We ran r2SCAN+rVV10 on the band of the bend of OH bonded to Si (mixed with the Si-O stretch of OH bonded to Si; motion of the slab's own bonds; the higher in wavenumber of 2 such; 2 modes per cell) at the reacting site after the step O-SiMe3* + AlCl3 → O-AlCl2* + SiMe3Cl (earlier: SiMe3(NMe2) binds at O-H and loses NMe2 as HNMe2) on α-cristobalite SiO2(101) with 4.9 single silanols per nm² (1.6 nm² cell) (remark: the product may have lower forms) and found that its share of the named motion in the band is 54 %.

We ran r2SCAN+rVV10 on the band of the bend of CH bonded to two C and Mo (mixed with the C-C stretch of CH bonded to two C and Mo; bend of CH bonded to two C and two Mo; the highest in wavenumber of 3 such; one mode per cell) at the reacting site after the step C5H5* → C5H4* + H* (earlier: Cp is adsorbed alone) on bare Mo(110) surface (1.1 nm² cell) (remark: the product may have lower forms) and found that its share of the named motion in the band is 42 %.